At the r2SCAN level, Sr2Zn5Si3 (P4mm, #99) shows a σ_abs/V for a small spherical nanoparticle in water at λ = 400–700 nm of 10 μm²/μm³ and a σ_abs/V for a small spherical nanoparticle in water at λ = 700–1350 nm of 7.0 μm²/μm³.